First-principles data

ZnMoF6 (space group R-3, #148); HISS; min. optical phonon freq. at Γ (imag. as negative): -54.36 cm⁻¹
Ag4SrAs2 (space group R-3m, #166); MN15-L; near-Fermi-level density of states (DOS, window half-width ≈ 0.2 eV): 0.103 states/eV per atom